{"formula": "Y3AlO6", "sg": "Cmc21", "xc": "AMSET without the carriers' screening of phonons (r²SCAN's bands fitted to HSE06's, with spin-orbit coupling)", "Fröhlich scattering fraction for electrons in the impurity-free crystal at 900 K [%]": 99, "AMSET peak σS² along the most favourable axis divided by σS² along the least favourable axis at equal n-type doping and 900 K": 5.6, "peak n-type thermoelectric power factor S²σ at 900 K along the most favorable axis, from AMSET [μW/(cm K²)]": 2.5, "electrical conductivity at an electron concentration of 10¹⁹ cm⁻³ and 900 K (AMSET) [S/cm]": 3, "electron mobility at n = 10¹⁹ cm⁻³ and 900 K (AMSET) [cm²/Vs]": 2}
{"formula": "tetragonal HgBeTe₂", "sg": "I4̄2d", "case": "temperature: 900, carriers: electrons, doping: 19", "xc": "r2SCAN", "Fröhlich scattering fraction for electrons in the impurity-free crystal at 900 K [%]": 88, "intrinsic electron–polar-phonon scattering rate at 900 K [per ps]": 205.5, "electrical conductivity at an electron concentration of 10¹⁹ cm⁻³ and 900 K (AMSET) [S/cm]": 28, "electron deformation potential [eV]": 3.8, "clamped-ion permittivity ε∞ used for AMSET transport calculations": 9.5, "ε_static as supplied to AMSET": 15.1}
{"formula": "monoclinic K₂MoO₄", "sg": "C2/m", "xc": "AMSET without the carriers' screening of phonons (r²SCAN's bands fitted to HSE06's, with spin-orbit coupling)", "Fröhlich scattering fraction for electrons in the impurity-free crystal at 900 K [%]": 99, "AMSET peak σS² along the most favourable axis divided by σS² along the least favourable axis at equal n-type doping and 900 K": 6.3, "peak n-type thermoelectric power factor S²σ at 900 K along the most favorable axis, from AMSET [μW/(cm K²)]": 0.4, "electrical conductivity at an electron concentration of 10¹⁹ cm⁻³ and 900 K (AMSET) [S/cm]": 0.00, "electron mobility at n = 10¹⁹ cm⁻³ and 900 K (AMSET) [cm²/Vs]": 0.0}
{"formula": "pyroxene-type BiGaO₃", "xc": "AMSET without the carriers' screening of phonons (r²SCAN's bands fitted to HSE06's, with spin-orbit coupling)", "Fröhlich scattering fraction for electrons in the impurity-free crystal at 900 K [%]": 99, "AMSET peak σS² along the most favourable axis divided by σS² along the least favourable axis at equal n-type doping and 900 K": 1.6, "peak n-type thermoelectric power factor S²σ at 900 K along the most favorable axis, from AMSET [μW/(cm K²)]": 2.4, "electrical conductivity at an electron concentration of 10¹⁹ cm⁻³ and 900 K (AMSET) [S/cm]": 12, "electron mobility at n = 10¹⁹ cm⁻³ and 900 K (AMSET) [cm²/Vs]": 7}